DFT results

| Crystal | Symmetry | Case | Method | Remark | Result | measured |
|---|---|---|---|---|---|---|
| AlPdMgBa (11-20) surface | R3m | d_slab = 4.5 Å | DFT-PBEsol | - | electronic DOS in a window of about ±0.2 eV centered on the Fermi energy 1.052 states/eV per atom | - |
| Mg2Ge | P4/nmm | Al_Mg (12-fold site), 1-in-16 replacement | DFT-HSE06 | - | ΔE_sub 0.20 eV | - |
| AlGa3P2Sb2 | Cmm2 | V_Al (q = 0), 32-atom simulation cell, with respect to the elemental phases | DFT-HSE06 | doubtful: it includes the strain energy of another functional's geometry | ΔEf 3.28 eV | - |
| BeCs4P2 (11-20) surface | R-3m | d_slab = 9.0 Å | HLE17 | - | E_vac − E_CBM 1.91 eV | - |
| ZnCuRhLa | R3m | - | MS-PBEl | doubtful: it includes the strain energy of another functional's geometry | formation energy from the elements -0.43 eV per atom | - |
| Ir3TiHfSc2 | Cm | - | DFT (LDA) | doubtful: it includes the strain energy of another functional's geometry | E_mix (ref. Sc2Hf2Ir3 and Sc2Ti2Ir3, both R-3m) 10.74 meV atom⁻¹ | - |
| PtCu3 | Fmmm | - | DFT-PBEsol | - | theoretical E_gap 0.00 eV | PtCu3 (disordered fcc (A1), Fm-3m): band gap 0 eV (metallic, no gap) |
| La6GeTe3S2 | C2/m | I substituting for Te (site 2 of 2), 1 in 9 | DFT-r2SCAN | - | electronic DOS in a window of about ±0.4 eV centered on the Fermi energy 0.456 states/eV per atom | - |
| O3-NiO2 | - | two-dimensional (2D) nanosheet, 2-layer stack | HSE06+D3 | - | theoretical E_gap 2.92 eV | - |
| delta-MoN | P6_3mc | Pd_Mo (site 1 of 2), 1-in-16 replacement | DFT-HSE06 | doubtful: a reported test of magnetic order or of stability may not show what is said of it | ΔE_sub 3.48 eV | - |
| Al4PtPd5Ca2 | Cmmm | - | DFT-r2SCAN | - | G_Hill 60.08 GPa; modulus of elasticity (Hill average) 154.5 GPa; Poisson's ratio (Voigt–Reuss–Hill average) 0.286; longitudinal wave velocity of the polycrystalline aggregate 5.293 km s⁻¹; vt (polycrystal) 2.898 km s⁻¹; θD^el 369.1 K | - |
| TiZrS2Se2 | - | two-dimensional (2D) nanosheet | HSE03 | - | theoretical E_gap 0.36 eV | - |
| NaH2S2O4 | C2 | - | DFT-HSE06 | - | theoretical width of the largest electronic gap close to EF 5.224 eV; theoretical gap between the highest occupied and lowest unoccupied levels 5.224 eV | - |
| AlScN2 | P-4m2 | - | optB86b-vdW | - | G_Hill 58.53 GPa; modulus of elasticity (Hill average) 157.2 GPa; E_mix (ref. AlN and ScN, both F-43m) 103.8 meV atom⁻¹; Poisson's ratio (Voigt–Reuss–Hill average) 0.343; longitudinal wave velocity of the polycrystalline aggregate 8.560 km s⁻¹; vt (polycrystal) 4.188 km s⁻¹ | - |
| Al3GaAs4 | I-42m | Si_Al (site 1 of 2), 1-in-15 replacement | DFT-HSE06 | doubtful: it includes the strain energy of another functional's geometry | ΔE_sub 2.39 eV | - |
| PbAt2 | Cmc2_1 | - | DFT (LDA) | - | G_Hill 8.01 GPa; modulus of elasticity (Hill average) 20.83 GPa; Poisson's ratio (Voigt–Reuss–Hill average) 0.300 | - |
| SiSb4Te7 | P-3m1 | Ge_Sb (site 1 of 2), 1-in-12 replacement | rVV10 | - | theoretical gap between the highest occupied and lowest unoccupied levels 0.000 eV | - |
| SnSiS3 | R3c | - | rev-vdW-DF2 | doubtful: the cell and its end members may not have kept one structure | E_mix (ref. Si2S3 and Sn2S3, both R-3) -92.18 meV atom⁻¹ | - |
| Bi3Se3O | P63/m | Cl substituting for O, 1 in 4 | DFT-PBEsol | doubtful | ΔE_sub 1.33 eV | - |
| InGa3P2As2 | P3m1 | neutral Ga vacancy (next to 3 As and 1 P), 32-atom cell | DFT-r2SCAN | doubtful: the moment doesn't fit the electron count, so bands are partly filled on this k-mesh | total spin moment per cell 1.108 μ_B; largest atomic spin magnetic moment 0.284 μ_B | - |
| MgAs3P | Pc | - | r2SCANh | - | 50th-percentile optical transition energy 4.635 eV | - |
| Al8AgY2 | P4/mmm | V_Y (q = 0), 33-atom supercell | optB88-vdW | - | electronic DOS in a window of about ±0.4 eV centered on the Fermi energy 0.337 states/eV per atom | - |
| PtCu2 | P-3m1 | (11-20) surface, 8.0 Å film | DFT-r2SCAN | - | surface energy per unit area 1.96 J/m^2 | - |
| CsCl-type RuSi | - | Pb_Ru, Pb doping level: 12.5% | r2SCAN+SOC | - | electronic DOS in a window of about ±0.4 eV centered on the Fermi energy 0.584 states/eV per atom | - |
| La8P4S3 | C2/m | - | DFT-PBEsol | - | electronic DOS in a window of about ±0.4 eV centered on the Fermi energy 0.583 states/eV per atom; G_Hill 40.39 GPa; modulus of elasticity (Hill average) 102.2 GPa; Poisson's ratio (Voigt–Reuss–Hill average) 0.266; longitudinal wave velocity of the polycrystalline aggregate 4.829 km s⁻¹; vt (polycrystal) 2.727 km s⁻¹ | - |
| AgAlO2 | Pna21 | Ir substituting for Ag, 1 in 8 | vdW-DF | doubtful: it includes the strain energy of another functional's geometry | ΔE_sub 2.91 eV | - |
| Ni3Ti-type Pd3Ti | - | In_Pd (site 2 of 2), 1-in-36 replacement | DFT-PBEsol | - | electronic DOS in a window of about ±0.4 eV centered on the Fermi energy 0.633 states/eV per atom | - |
| ZnAuPdSc | F-43m | Sc_Pd (q = 0), 32-atom simulation cell, with respect to the elemental phases | DFT-HSE06 | doubtful: it includes the strain energy of another functional's geometry | ΔEf 1.89 eV | - |
| L12 FePd3 | Pm-3m | - | MEAM (force field) | - | average volume per atom 14.2 Å^3/atom | - |
| BiIrO4 (001) surface | P2_1/c | d_slab = 7.3 Å | DFT-HSE06 | - | electronic DOS in a window of about ±0.2 eV centered on the Fermi energy 0.308 states/eV per atom | - |
| NiMn3 (10-10) surface | P6_3/mmc | d_slab = 12.8 Å | DFT-PBEsol | - | electronic DOS in a window of about ±0.2 eV centered on the Fermi energy 0.821 states/eV per atom | - |
| MgLa2Pd3As4 | P-4m2 | neutral La vacancy, 40-atom cell, from the pure elements | optB88-vdW | doubtful: it includes the strain energy of another functional's geometry | ΔEf 3.44 eV | - |